{"compound": "In3AuRh2Y3", "space_group": "P-62m", "system": "substitutional cadmium impurity at the indium site (Cd_In), with 16.7% cadmium", "method": "r2SCAN-L", "density of states within about 0.4 eV of the Fermi level [states/eV per atom]": 0.614}
{"compound": "L12 Pd3Ti", "space_group": "Pm-3m", "system": "substitutional platinum impurity at the palladium site (Pt_Pd), with 2.08% platinum", "method": "SOGGA", "density of states within about 0.4 eV of the Fermi level [states/eV per atom]": 0.880}
{"compound": "In6NiRh5", "space_group": "P2/m", "system": "neutral rhodium vacancy (V_Rh) (site 2 of 3), 24-site supercell", "method": "WC", "density of states within about 0.4 eV of the Fermi level [states/eV per atom]": 0.474}
{"compound": "In2NiTe4", "space_group": "I-4", "system": "neutral tellurium-on-indium antisite defect (Te_In) (site 1 of 2), 35-site supercell", "method": "r²SCAN", "density of states within about 0.4 eV of the Fermi level [states/eV per atom]": 0.694}
{"compound": "BiPd2Te3", "space_group": "P-3m1", "system": "substitutional arsenic impurity at the bismuth site (As_Bi), 1-in-6 replacement", "method": "HSE", "density of states within about 0.4 eV of the Fermi level [states/eV per atom]": 0.368}
{"compound": "GaCrMn", "space_group": "Fmm2", "method": "GGA-PBEsol", "density of states within about 0.4 eV of the Fermi level [states/eV per atom]": 0.712, "energy of mixing from Mn2Ga and Cr2Ga in the I4/mmm structure [meV/atom]": -25.77}
{"compound": "TiNb15", "space_group": "Pm-3m", "system": "neutral Nb vacancy (site 3 of 4), 32-atom cell", "method": "GGA-PBEsol", "density of states within about 0.4 eV of the Fermi level [states/eV per atom]": 1.245}
{"compound": "BaGe6", "space_group": "P21/m", "system": "substitutional cesium impurity at the barium site (Cs_Ba), 1-in-4 replacement", "method": "GGA-PBEsol", "density of states within about 0.4 eV of the Fermi level [states/eV per atom]": 0.317}
{"compound": "Zn3Ti3N", "space_group": "Fd-3m", "system": "substitutional manganese impurity at the titanium site (Mn_Ti), 1-in-12 replacement", "method": "r²SCAN", "density of states within about 0.4 eV of the Fermi level [states/eV per atom]": 0.562, "spin polarisation near the Fermi level [%]": 0.60, "net spin moment of the cell [μB]": 1.174, "largest spin moment on one atom [μB]": 3.168}
{"compound": "Mn3Ge", "space_group": "P63/mmc", "system": "Be substituting for Ge, 8.33% Be", "method": "r²SCAN", "remark": "doubtful: the cell isn't fully relaxed", "density of states within about 0.4 eV of the Fermi level [states/eV per atom]": 0.668, "spin polarisation near the Fermi level [%]": -23.35, "net spin moment of the cell [μB]": 117.4, "largest spin moment on one atom [μB]": 3.534}
{"compound": "NiPdGe", "space_group": "P4/nmm", "system": "substitutional indium impurity at the palladium site (In_Pd), with 12.5% indium", "method": "MGGAC", "density of states within about 0.4 eV of the Fermi level [states/eV per atom]": 0.387}
{"compound": "TiSn3SAsSe6", "space_group": "Pm", "system": "middle pair", "method": "rVV10", "density of states within about 0.4 eV of the Fermi level [states/eV per atom]": 0.291, "interaction energy of the pair (negative for attraction) [eV]": -0.795}